[r2SCAN meta-GGA] nickel zinc silicide Ni8ZnSi2 [Immm]: volume = 11.0 Å³ per atom
[r2SCAN meta-GGA] barium strontium molybdenum selenide BaSr2MoSe6 [P2]: volume = 29.3 Å³ per atom
[r2SCAN+rVV10] FMoS4V [P-1]: volume = 18.3 Å³ per atom
[r2SCAN+rVV10] bismuth platinum oxide BiPtO4 [Pna21]: volume = 12.3 Å³ per atom